Calculated properties

[r2SCAN on HSE06 geometries] monoclinic hafnium dioxide, vanadium-on-Hf substitution, charge -2, spin 3/2, about C1 symmetry, nucleus: O with 3 Hf at 2.09 to 2.21 Å and 1 V at 2.28 Å, 2.28 Å from the atom with the most spin: ¹⁷O nuclear quadrupole coupling e²Qq/h = 0.41 MHz, spin density integrated over the atom's Voronoi cell = 0.033 electrons
[r2SCAN on HSE06 geometries] monoclinic zirconium oxide, Mg_Zr-N_O complex, charge 0, spin 1/2, on the O site with 3 Zr at a mean 2.09 Å, about C1 symmetry, nucleus: O with 3 Zr at 2.15 to 2.22 Å and 1 Mg at 2.28 Å, 2.68 Å from the atom with the most spin (remark: the sign means little, as η is near 1): ¹⁷O nuclear quadrupole coupling e²Qq/h = 0.80 MHz
[r2SCAN on HSE06 geometries] anatase (titania), Co_Ti center, charge +1, spin 1, about Cs symmetry, nucleus: O with 1 Co at 1.85 Å and 2 Ti at 1.97 Å, 1.85 Å from the atom with the most spin (remark: a lower, rearranged state exists): ¹⁷O nuclear quadrupole coupling e²Qq/h = -5.39 MHz, spin density integrated over the atom's Voronoi cell = 0.056 electrons
[DD-PBE0 on HSE06 geometries] alpha-aluminium oxide, Mg_Al-Mg_Al complex, charge 0, spin 1, about Ci symmetry, nucleus: O with 4 Al at 1.87 to 2.04 Å, 2.51 Å from the atom with the most spin, mean of 2 alike (remark: the sign means little, as η is near 1): ¹⁷O nuclear quadrupole coupling e²Qq/h = -0.93 MHz